Relaxed structures from a DFT study of the aqueous cleavage of the Si-O bond of Si(SiH3)3-OH (a cluster model of silicon) by acid hydrolysis with H3O⁺; 3 further explicit waters

They can include metastable forms and fragments. Learned potentials proposed many of the starting structures.

The reactants' complex (19 H, 5 O and 4 Si atoms, charge +1, singlet), relaxed in B3LYP-D4 in a continuum of water:
28
pbc="F F F"
Si 3.3 -1.437 -0.331
Si 1.475 -0.053 0.214
Si 2.169 2.166 0.546
Si 0.391 -0.876 2.136
O 0.375 -0.019 -1.069
O -2.053 2.57 1.193
O -3.265 -0.632 -1.317
O -1.774 1.426 -1.101
O -1.038 -2.28 -1.484
H 3.996 -0.94 -1.547
H 4.263 -1.452 0.802
H 2.84 -2.829 -0.584
H 1.003 3.035 0.853
H 3.115 2.204 1.691
H 2.854 2.695 -0.663
H -0.704 0.041 2.553
H -0.2 -2.213 1.858
H 1.357 -1.004 3.259
H -0.076 -0.88 -1.281
H -1.647 2.03 1.892
H -0.871 0.959 -1.089
H -2.982 2.664 1.457
H -2.567 -1.321 -1.425
H -3.8 -0.67 -2.125
H -1.907 1.865 -0.185
H -2.454 0.653 -1.197
H -0.931 -2.919 -0.76
H -0.871 -2.784 -2.296

The products' complex (19 H, 5 O and 4 Si atoms, charge +1, singlet), relaxed in B3LYP-D4 in a continuum of water:
28
pbc="F F F"
Si 1.649 0.06 1.659
Si 0.724 -1.311 -0.018
Si 0.443 -3.498 0.804
Si 2.078 -1.298 -1.936
O -1.068 1.673 -1.54
O -2.531 -0.095 1.466
O -2.555 2.457 0.376
O -0.77 -0.677 -0.491
O 1.195 2.906 -1.547
H 1.925 1.424 1.131
H 2.923 -0.523 2.156
H 0.701 0.185 2.799
H 1.765 -4.046 1.21
H -0.458 -3.499 1.987
H -0.144 -4.383 -0.237
H 2.212 0.082 -2.47
H 3.427 -1.808 -1.573
H 1.505 -2.168 -2.997
H -0.178 2.178 -1.526
H -3.363 -0.594 1.49
H -2.154 -0.184 2.358
H -1.685 2.072 -0.813
H -3.451 2.727 0.12
H -2.66 1.6 0.853
H -0.891 0.724 -1.221
H -1.445 -0.555 0.231
H 1.709 2.682 -0.753
H 1.098 3.872 -1.519

An intermediate (19 H, 5 O and 4 Si atoms, charge +1, singlet), relaxed in B3LYP-D4 in a continuum of water:
28
pbc="F F F"
Si 1.465 1.289 -0.967
Si -0.143 -0.433 -0.926
Si -0.125 -1.764 -2.86
Si -1.459 -1.308 0.823
O 1.516 -1.595 -0.117
O -1.73 2.532 0.281
O -1.53 0.782 -1.569
O 1.817 -0.399 2.271
O -0.24 1.619 2.39
H 2.575 0.825 -1.839
H 0.884 2.524 -1.55
H 2.018 1.598 0.372
H 0.78 -1.184 -3.886
H 0.341 -3.135 -2.525
H -1.499 -1.841 -3.424
H -2.629 -0.436 1.094
H -0.697 -1.527 2.074
H -1.962 -2.629 0.353
H 1.721 -1.284 0.808
H 1.472 -2.565 -0.086
H -1.371 3.399 0.035
H -1.192 2.229 1.058
H -2.397 0.426 -1.833
H -1.692 1.535 -0.883
H 1.726 -0.98 3.044
H 2.684 0.024 2.376
H 0.465 0.937 2.351
H -0.8 1.359 3.137
